Simulation summary

| crystal | case | theory | remark | result |
|---|---|---|---|---|
| HfF⁺ + Cl + 2e⁻ channel in electron ionization of gaseous HfFCl | - | r2SCAN-D4//ωB97X-D3(BJ) | not checked against measurements | thermochemical threshold energy at 0 K 12.22 eV |
| Cu in place of one Si atom in the top plane of the Ni/Si-terminated NiSi(010) surface | axes b < a < c | RPBE on rescaled rev-vdW-DF2 geometries | the same calculation in rev-vdW-DF2 missed its lab check on pure metals | substitution energy (Cu taken from solid Cu, Si returned to solid Si) 0.75 eV; segregation energy (from the like site 5.0 Å deep, negative if this site is favored) -0.44 eV |
| a-SiO2 with an OH site density of 4.1 sites/nm² | MoO2Cl2 adsorbed on a full inhibitor layer of pinacolborane (bound by HBpin + H* → BC6H12O2* + H2; 2.8 per nm²), less one molecule per cell,, 1.45 nm² periodic slab model | rev-vdW-DF2//r2SCAN+rVV10 | not checked against measurements; one patch of a glass that a learned potential made; the slab has a lower form | molecular adsorption energy (negative if bound) -0.51 eV |
| Zn-Sn co-doped wurtzite GaN with 8.33% Zn and 8.33% Sn on the cation sites | zero stress, single Ga40Zn4Sn4N48 SQS, monodomain state | HSE | not checked against measurements | elastic constant C11 343 GPa; elastic constant C12 129 GPa; elastic constant C13 96 GPa; elastic constant C33 363 GPa; elastic constant C44 92 GPa |
| the gas-phase dissociative ionization e⁻ + ZrCpCl3 → ZrCl3⁺ + Cp + 2 e⁻ | - | ωB97M-V//ωB97X-D3(BJ) | not checked against measurements | thermochemical threshold energy at 0 K 12.11 eV |
| non-crystalline In–Ga–Zn oxide with [In]:[Ga]:[Zn] = 1:4:1 | O atom (of a hydroxyl; neighbours Ga at 1.97 Å (which has 5 O), Ga at 2.03 Å (5 O); H at 0.976 Å; 0.98 Å from the defect) at interstitial H (charge +1; as a hydroxyl; nearest metals Ga at 2.5 Å, Ga at 2.5 Å, Ga at 2.7 Å, Ga at 2.7 Å and Ga at 2.8 Å) | r²SCAN | such values missed their lab check; a learned potential made the glass | quadrupole coupling C_Q of ¹⁷O -5.98 MHz; field-gradient asymmetry η 0.50 |
| polar orthorhombic ZrO2 (space group 29) with cation-site Ca at 3.12% and compensating O vacancies on 1.56% of the O sublattice | (111)-oriented film, ε = -3% (biaxial), one Zr31CaO63 special quasirandom structure, monodomain, x1 along the long cell axis, x3 along P referenced to fluorite | DFT-LDA | not checked against measurements | elastic constant C44 81 GPa; elastic constant C55 83 GPa; elastic constant C66 116 GPa |
| thermal ALD cycle Ru(Me-amd)2(CO)2 / purge / NH3 / purge for Ru on Ru(10-15) | doses: 10 Pa for 2 s then 100 Pa for 10 s, with 5 s purges, Me-amd: N,N'-dimethylacetamidinate | a mean-field microkinetic model on rev-vdW-DF2 (worse than guessing on published processes) | this model missed its lab check; every site acts as a step edge in the model; the precursor already loosens a ligand as it lands; the model has no sink for the precursor's carbon, so any that stays limits growth; no growth of Ru, with solid C favoured; that may be false, as this functional puts deposition too far uphill; not yet steady | net Ru growth per cycle (100 °C) 0.12 atoms/nm² |